DFT results

1. LiNiRhTa (I-4m2): r2SCAN density 10.86 g/cm³, mean distance to the nearest neighbour 2.607 Å, lattice constant a 3.993 Å, lattice constant c 6.706 Å, mean distance from the Li site to its 12 nearest neighbours 2.679 Å
2. SnCdAg2S4 (Pm), +4.5% uniaxial strain parallel to [100]: GAM volume 27.6 Å³/atom
3. CuMo2C (P63/mmc): HSE06 calculated band gap 0.00 eV
4. CuPdPtHf (I-4m2), (001)-plane biaxial strain: +2.4%: MACE-MPA-0 (machine-learned potential) energy relative to the unstrained cell 10.40 meV/atom, mean in-plane stress, positive in tension 4.091 GPa
5. RbBrF2 (P63/mmc): r2SCAN energy of formation -1.92 eV/atom
6. Sn2Ni3Pd2 (R-3m): r²SCAN+rVV10 energy of formation -0.22 eV/atom
7. LuAlB2O6 (R-3): PBEsol elastic constant C33 231.4 GPa, elastic constant C44 81.57 GPa, Poisson's ratio (Hill average) 0.284, longitudinal speed of sound in a polycrystal 7.393 km/s, transverse speed of sound in a polycrystal 4.057 km/s, elastic Debye temperature 636.6 K
8. SnPdY2 (Amm2): HSE06 volume 25.2 Å³/atom
9. Cs2AgTlF6 (Fm-3m): r2SCAN volume 19.2 Å³/atom
10. Be5Ti (P6/mmm): PBEsol elastic constant C33 302.1 GPa, elastic constant C44 169.0 GPa, Poisson's ratio (Hill average) 0.110, longitudinal speed of sound in a polycrystal 10.62 km/s, transverse speed of sound in a polycrystal 7.028 km/s, elastic Debye temperature 1090 K
11. ZrHfCa2As4 (P2/m): PET-OMat-S (machine-learned potential) bulk modulus 72 GPa
12. NiIrZrCd (F-43m): rSCAN density of states within about 0.2 eV of the Fermi level 0.614 states/eV per atom, mean Fermi velocity 4.573 10⁵ m/s
13. IrCuK2H6 (P-3m1): GW (G0W0 from r²SCAN) calculated smallest direct gap 3.316 eV
14. MoTiCAs (P-6m2): r²SCAN-L density of states within about 0.2 eV of the Fermi level 0.418 states/eV per atom
15. In2AgCa (R3m): PBEsol elastic Debye temperature 200.7 K
16. WVN2 (Pmm2): SCAN+rVV10 density of states within about 0.2 eV of the Fermi level 0.447 states/eV per atom, mean Fermi velocity 4.096 10⁵ m/s